First-principles data

- ordered Ge0.25Si0.75O2 (space group #65), V_Si^× center (site 1 of 2), 24-atom host supercell: DFT-PBEsol (remark: doubtful: the moment doesn't fit the electron count, so bands are partly filled on this k-mesh) total magnetization of the cell 3.656 Bohr magnetons, largest local magnetic moment (spin contribution) 0.478 Bohr magnetons
- HfCl4 (hafnium tetrachloride) (space group #2), V_Cl^× center (2-fold site), 30-atom host supercell: DFT (LDA) total magnetization of the cell 1 Bohr magnetons, largest local magnetic moment (spin contribution) 0.450 Bohr magnetons